With DFT-r2SCAN, we obtain for orthorhombic Au₂BrCs₂I₅ in No. 42 an energy of mixing from CsAuBr3 and CsAuI3 in the I4/mmm structure of 1.464 meV/atom.
Calculations on Cs4Au4I3Br9 in Amm2 with DFT-PBEsol (remark: doubtful) yield an energy of mixing from CsAuBr3 and CsAuI3 in the I4/mmm structure of -3.572 meV/atom.